DFT results

hydroxylated monoclinic HfO2(001), with 7.6 bridging OH per nm², surface Hf atom (bonded to 6 O, and to N of the adsorbate; 1.1 Å below the adsorbate-free surface's top heavy atom) beside intact adsorbed NH3, coverage 0.95 per nm²; HSE06 ΔSCF on r²SCAN+rVV10 geometries (remark: its lab check passed, but had no case like this; less sure for a transition metal in a compound); Hf 4f7/2 relative binding energy (substrate line set to zero): -0.02 eV